DFT-r2SCAN gives a B$_{i}$ center in Al (aluminum) [Fm$\bar{3}$m] (most stable site, B next to 6 Al) a d$_{min}$(B-Al) of 2.12 angstrom and a d(B–nearest ideal Al site) of 1.99 angstrom.